DFT results

## a-GaZnO (Ga:Zn = 1:2), Ga atom (bonded to 4 O; 2.99 Å from the defect) at an O vacancy holding one H (charge +1; as H on metal; the missing O was bonded to 1 Ga and 2 Zn; nearest metals Ga at 1.7 Å, Zn at 2.0 Å, Zn at 2.1 Å, Ga at 3.0 Å and Zn at 3.4 Å)
HSE06 on r2SCAN geometries results
remark: such values missed their lab check; a learned potential made the glass
quadrupole coupling C_Q of ⁷¹Ga: 8.3 MHz

## gas-phase dissociation Mg(NHMe)(NEtMe) → Mg(NEtMe) + NHMe
B2GP-PLYP-D3(BJ)//ωB97X-D3(BJ) results
remark: not checked against measurements
bond dissociation energy at 0 K: 3.16 eV

## the gas-phase ligand exchange InF3 + SiH(CH3)3 → InHF2 + SiF(CH3)3
transition-state theory with Eckart tunneling on r2SCAN-D4//ωB97X-D3(BJ) results
remark: not checked against measurements; overstated, as the saddle lies below the reactants
log10 of the rate constant in cm³ molecule⁻¹ s⁻¹ (100 °C, high-pressure limit): -10.1
log10 of the rate constant in cm³ molecule⁻¹ s⁻¹ (200 °C, high-pressure limit): -11.0
log10 of the rate constant in cm³ molecule⁻¹ s⁻¹ (300 °C, high-pressure limit): -11.5
log10 of the rate constant in cm³ molecule⁻¹ s⁻¹ (400 °C, high-pressure limit): -11.9

## Co/Si-terminated CoSi2(110) with one Si atom 3.8 Å below the surface replaced by Sc
BEEF-vdW on rescaled rev-vdW-DF2 geometries results
remark: the same calculation in rev-vdW-DF2 missed its lab check on pure metals
substitution energy (Sc taken from solid Sc, Si returned to solid Si): 0.22 eV

## (101) face of low cristobalite (SiO2) bearing 4.9 F atoms per nm², etch step (*O)2SiF2 + Cl2(g) → (*O)SiClF2 + *OCl (Cl2 breaking the Si-O back bond; once the site has reacted with 1 HF), simulation cell of 1.63 nm²
r2SCAN+rVV10 results
zero-point correction to the activation barrier (from the adsorbed state): -0.01 eV
zero-point correction to the transition-state energy (relative to the separated reactants): 0.00 eV
zero-point correction to the adsorption energy before reaction: 0.01 eV
zero-point correction to the reaction energy (from the separated reactants to the product): 0.01 eV

## a-InGaO (In:Ga = 1:2), Ga atom (bonded to 5 O; 3.96 Å from the defect) at interstitial H (charge -1; as a hydroxyl; nearest metals Ga at 2.5 Å, In at 2.7 Å, Ga at 2.8 Å, Ga at 3.0 Å and In at 3.1 Å)
HSE06 on r2SCAN geometries results
remark: such values missed their lab check; a learned potential made the glass; metals trap two of the electrons, and in HSE06 such forms are almost never as stable as charge +1
quadrupole coupling C_Q of ⁷¹Ga: -34.1 MHz

## β-Si3N4(0001) terminated with 6.0 NH2 and 6.0 NH groups per nm², reaction N-SiH2(NHtBu)* + N → N-SiH(NHtBu)* + NH (hydrogen abstraction by a radical; following N-H* + SiH2(NHtBu)2 → N-SiH2(NHtBu)* + tBuNH2; the grafted Si is bonded to one NH of the surface), in-plane supercell area of 1.50 nm²
HSE06-D3(BJ)//r2SCAN+rVV10 results
calculated gap of the thin slab with its surface states (before the step): 4.18 eV
highest occupied level of the slab (before the step, relative to vacuum): -4.97 eV
lowest unoccupied level of the slab (before the step, relative to vacuum): -0.79 eV
calculated gap of the thin slab with its surface states (at the transition state): 2.64 eV
calculated gap of the thin slab with its surface states (after the step, with any gaseous product gone): 2.78 eV
highest occupied level of the slab (after the step, with any gaseous product gone, relative to vacuum): -4.43 eV

## HfO2 (Pca21), Sr on Hf's site next to interstitial H, in its lowest form at each charge
HSE06 results
remark: not checked against measurements
change in formation energy at a hydrostatic volume change of -1.5% (charge -1, Fermi level at the valence band top): 316 meV
change in formation energy at a hydrostatic volume change of +1.5% (charge -1, Fermi level at the valence band top): -305 meV
change in formation energy at -2% biaxial strain in the (001) plane (charge -1, Fermi level at the valence band top): 517 meV
change in formation energy at +2% biaxial strain in the (001) plane (charge -1, Fermi level at the valence band top): -512 meV
change in formation energy at -1% strain under uniaxial stress along [100] (charge -1, Fermi level at the valence band top): 60 meV
change in formation energy at +1% strain under uniaxial stress along [100] (charge -1, Fermi level at the valence band top): -58 meV

## pristine Si0.5Ge0.5(100) with buckled dimers in a p(2×2) arrangement, surface Si atom (bonded to Si and 2 Ge, and to O of the adsorbate; 0.6 Å below the adsorbate-free surface's top heavy atom) beside reacted AlMe2(OiPr) (split into C4H10AlO (on Ge and Si) and CH3 (on Si)), adsorbed at a surface density of 0.82 × 10¹⁴ per cm²
r2SCAN ΔSCF on r2SCAN+rVV10 geometries results
remark: its lab check passed, but had no case like this; one random arrangement of the alloy; other products may be lower
core-level Si 2p3/2 binding energy (from the vacuum level of the adsorbate-free surface, calibrated to one measured line): 105.11 eV
core-level Si 2p3/2 binding-energy shift (relative to the substrate's own line): 0.90 eV
initial-state part of the Si 2p3/2 shift (relative to the substrate's own line): 0.75 eV
final-state (screening) part of the Si 2p3/2 shift (relative to the substrate's own line): 0.15 eV

## As2Se3 (amorphous), reaction As-Se + HF → As-F + H-Se of one molecule with one As-Se bond, 3 typical bonds, averaged
r2SCAN+rVV10 results
remark: this method missed its lab check on reaction energies; a learned potential made the glass
reaction energy (from the free gas and the empty glass, negative if favourable): 0.40 eV

## CH2C(CH2)N_ad on the NiSi(111) facet terminated by both Ni and Si in the presence of 2.6 preadsorbed nickel atoms per nm², in-plane cell area 1.16 nm²
rev-vdW-DF2 results
remark: this method missed its lab check on clean surfaces; the surface itself rearranges
change in adsorption energy from the clean surface (positive if weaker): 0.79 eV

## SiHCl* on TiSi2(131) (C54 phase, Si/Ti termination, cell with a < b < c)
r2SCAN+rVV10//rev-vdW-DF2 results
remark: the same calculation in rev-vdW-DF2 missed its lab check
formation energy (against SiH4(g), HCl(g) and H2(g)): -2.53 eV

## wurtzite AlN (P63mc), S on N's site next to Zr on Al's site, charge -1, spin 1/2, about C1 symmetry, nucleus: Zr with 4 N at 2.13 to 2.50 Å and 1 S at 2.42 Å, part of the defect and with the most spin
PBEsol on HSE06 geometries results
remark: not checked against measurements; the ground state is unsure
quadrupole coupling eQVzz/h of ⁹¹Zr: 4.81 MHz

## Zr-substituted Cu(110) (one host atom replaced in the top layer)
rev-vdW-DF2 results
remark: this method missed its lab check on pure metals
substitution energy (Zr taken from solid Zr, Cu returned to solid Cu): 0.35 eV
segregation energy (from the like site 3.7 Å deep, negative if this site is favored): -0.09 eV

## aqueous cleavage of the Si-H bond of Si(OH)-H on an edge of a ten-atom cage cut from silicon and capped with H, as on a (100) face (a cluster model of silicon) by acid hydrolysis with H3O⁺, microsolvated by 3 additional H2O, c(etchant) = 1 mol/L, direct path without an adduct
LC-ωPBE-D3(BJ)/SMD//B3LYP-D4 results
remark: this method missed its lab check; probably too high, as the hydronium must stay beside the bond
Gibbs energy of the reactant complex relative to the separated reactants (25 °C): 27.4 kJ/mol
Gibbs energy of the transition state relative to the separated reactants (Si-O forms, Si-H breaks and H transfer, 25 °C): 115.4 kJ/mol
Gibbs energy of the product complex relative to the separated reactants (25 °C): -35.9 kJ/mol

## near-interfacial V_Ge center in a SiO2-on-Ge(001) stack, 0.8 Å into the Ge from interface 1, at a site bonded to 2 Ge + 2 O
HISS results
remark: one site in one model; the defect moves or rebonds away from this site; includes a wider rearrangement of the stack; the carrier is trapped on other atoms nearby; not converged with the cell's size; the same calculation in HSE06 missed its lab check
transition level above valence band of Ge (-1/-3): 0.91 eV

## monoclinic ZrO2 (P21/c), N on O's site next to Ti on Zr's site, charge +3, on the O site with 3 Zr at 2.05 to 2.16 Å, atom: Ti with 6 O at 1.91 to 2.54 Å and 1 N at 1.99 Å, part of the defect
HSE06 ΔSCF on r2SCAN geometries results
remark: such values missed their lab check, which had only other elements
core-level Ti 2p binding-energy shift (relative to Ti on Zr's site at charge 0): -0.08 eV

## bare Rh(111) substrate, ordered monolayer of the amine C18H39N (R-NH2 → RNH2*, R = octadecyl)
rev-vdW-DF2 results
remark: this kind of calculation missed its lab check
packing density with the lowest energy per molecule (out of 4.02, 4.6 and 5.36): 4.02 molecules/nm²

## reaction intermediate of HfF4 + In(CH3)3 → Hf(CH3)F3 + In(CH3)2F (ligand exchange, gas phase), S = 0, new bonds formed and old bonds not yet broken
ωB97M-V//ωB97X-D3(BJ) results
remark: not checked against measurements
enthalpy at 298 K relative to the separated reactants: -48.0 kJ/mol

## reaction of Al(CH3)(OH)2 with H2O to form Al(OH)3 and CH4 in the gas phase
transition-state theory with Eckart tunneling on ωB97M-V//ωB97X-D3(BJ) results
remark: this method missed its lab check on rates
log10 of the rate constant in cm³ molecule⁻¹ s⁻¹ (100 °C, high-pressure limit): -13.8
log10 of the rate constant in cm³ molecule⁻¹ s⁻¹ (200 °C, high-pressure limit): -13.7
log10 of the rate constant in cm³ molecule⁻¹ s⁻¹ (300 °C, high-pressure limit): -13.7
log10 of the rate constant in cm³ molecule⁻¹ s⁻¹ (400 °C, high-pressure limit): -13.6

## adsorbate-free Mo(110), O atom (bonded to C) of intact adsorbed Co(CO)3(NO), adsorbed at a surface density of 0.89 × 10¹⁴ per cm²
RPBE ΔSCF on r2SCAN+rVV10 geometries results
remark: its lab check passed, but had no case like this; a charge-transfer final state, so the main line may lie higher
core-level O 1s binding energy (from the Fermi level, calibrated to one measured line): 532.37 eV

## As vacancy near the interface of pseudomorphic In0.5Al0.5As on In0.5Ga0.5As(001), 6.6 Å from interface 1 on the In0.5Ga0.5As side, at a site with 2 Ga and 2 In nearest neighbours
HSE06 results
remark: one site in one model; the defect moves or rebonds away from this site
net spin moment (charge state -3): 0.00 μB
shortest distance across the vacancy, Ga-In (charge state -3): 2.66 Å

## gas-phase protolysis Ru(acac)3 + HI → Ru(acac)2I + Hacac, Hacac: acetylacetone (enol), acac: acetylacetonate
PW6B95-D3(BJ)//ωB97X-D3(BJ) results
remark: the same calculation in ωB97M-V missed its lab check on activation energies
activation enthalpy at 298 K (from separated reactants, doublet path): 52.3 kJ/mol

## reaction Ru(PhEt)* → Ru(cyclo[C(CH2CH2)CHCHCHCHCH])* + H* on Ru(10-15) precovered with 13.3 O per nm², 1.35 nm² cell, PhEt: ethylbenzene
harmonic transition-state theory on optB88-vdW//rev-vdW-DF2 results
remark: the same calculation in rev-vdW-DF2 missed its lab check on clean surfaces' barriers; the layer rearranges into a higher form than its reference, and a lower one may exist; the surface itself rearranges; the search may have missed a lower arrangement of the layer
log10 of the backward rate constant in s⁻¹ (300 °C, per site at unit coverages): 3.0

## cubic Y2O3 (Ia-3, #206), O self-interstitial complexed with an O self-interstitial, charge +1, spin 1/2, about C1 symmetry, nucleus: O with 1 O at 1.46 Å and 3 Y at 2.23 to 2.43 Å, part of the defect, 2.72 Å from the atom with the most spin
HSE06 results
isotropic ¹⁷O hyperfine coupling a: 2.30 MHz
axial ¹⁷O hyperfine coupling b (A∥ = a + 2b): -0.78 MHz
quadrupole coupling eQVzz/h of ¹⁷O: -18.0 MHz
field-gradient asymmetry η: 0.07
net spin on the atom (in its Voronoi cell): 0.003 electrons
net p spin on the atom (in its PAW sphere): 0.003 electrons

## Ge at the coincidence interface of Cu(111) with Si-terminated 3C-SiC(111), one solute atom per 0.72 nm², matched at 13:9 surface cells, rotated by 13.9°, SiC strained by -1.4% and -1.4%
r²SCAN results
remark: not checked against measurements; an idealized interface, with no sites tried inside the SiC; the conductor would break within itself first
free-surface segregation energy from a substitutional site in bulk Cu (negative if bound) (solute on the Cu fracture surface): -0.83 eV

## Mo interstitial in a-TeO2, +3 charge state, average over supercells
r²SCAN results
remark: a learned potential made the glass; a saddle is unconfirmed
Bader charge of Mo (at the transition state of migration): 2.46 e
net spin moment (at the transition state of migration): 1 μB
distance from Mo to its nearest atom (at the transition state of migration): 1.73 Å
strain energy of the glass (at the transition state of migration): 13.94 eV

## HfO2 layer on the (001) surface of silicon, Si dangling bond (backed by two Si and one O) with Sb in place of the Si (charge 0; 0.1 Å into the Si from the interface; nearest its centre are Sb at 0.0 Å, O at 2.0 Å and Si at 2.6 Å) in a stack
PBEsol on HSE06 geometries results
remark: atoms' shifts narrowly missed their lab check; one small model of the interface
initial-state O 1s binding-energy shift caused by the defect (one atom 2.0 Å from the defect's centre): -0.32 eV
initial-state Si 2p binding-energy shift caused by the defect (one atom 2.6 Å from the defect's centre, the lower in value of 2 sorts there): 0.14 eV
initial-state Si 2p binding-energy shift caused by the defect (one atom 2.6 Å from the defect's centre, the higher in value of 2 sorts there): 0.21 eV
initial-state O 1s binding-energy shift caused by the defect (one atom 3.2 Å from the defect's centre): 0.03 eV
initial-state Si 2p binding-energy shift caused by the defect (one atom 3.5 Å from the defect's centre): -0.18 eV
initial-state O 1s binding-energy shift caused by the defect (mean over 2 atoms 3.5 Å from the defect's centre): 0.03 eV

## non-crystalline InGaZnO4 bearing 6.9 surface OH groups per nm², reaction O-H* + GaCl3 → O-GaCl2* + HCl (first ligand exchange), in-plane supercell area of 1.16 nm²
r2SCAN+rVV10 results
remark: one patch of a glass that a learned potential made
change in the cell's outward dipole (after the step, with any gaseous product gone, from the surface before the step): -0.60 e Å

## etch reaction of Si(SiH3)2F-SiH3 with NH4⁺/F⁻ (silicon cluster model, Si-Si bond breaking, aqueous), 3 extra explicit H2O, [preassociated etchant] = 1 M, associative mechanism
ωB97M-V/SMD//B3LYP-D4 results
remark: this method missed its lab check
Gibbs energy of the reactant complex relative to the separated reactants (25 °C): 2.4 kJ/mol
Gibbs energy of the first transition state relative to the separated reactants (Si-F forms, 25 °C): 48.7 kJ/mol
Gibbs energy of the first intermediate relative to the separated reactants (adduct, 25 °C): 3.1 kJ/mol
Gibbs energy of the second intermediate relative to the separated reactants (with the bond broken and a new group on the center, 25 °C): 67.3 kJ/mol
Gibbs energy of the third transition state relative to the separated reactants (Si-O forms and H transfer, 25 °C): 75.4 kJ/mol
Gibbs energy of the product complex relative to the separated reactants (25 °C): -87.4 kJ/mol

## aqueous cleavage of the Ge-O bond of Ge(GeH3)3-OGeH3 (a cluster model of germanium's native oxide) by F⁻, with 3 extra explicit water molecules and 1 M etchant, via an associative route
PBE0-D3(BJ)/SMD//B3LYP-D4 results
remark: this method missed its lab check; rough, as its top isn't a saddle
Gibbs energy barrier at 25 °C (largest rise from the reactants or any minimum reached first): 84.0 kJ/mol
log10 of the Eyring rate per bond in s⁻¹ (25 °C, 1 mol/L of etchant): -1.9

## NH-terminated TiN(111) (1 ML of NH on the sites of the next N layer), C atom (bonded to O, and to N of the surface) of intact adsorbed CO, adsorbed at a surface density of 1.08 × 10¹⁴ per cm²
RPBE ΔSCF on r2SCAN+rVV10 geometries results
remark: not checked against measurements; an idealized termination; a bond of the surface opens
core-level C 1s binding-energy shift (relative to C bonded to O in gaseous CO, after adding the adsorbate-free surface's work function): -6.11 eV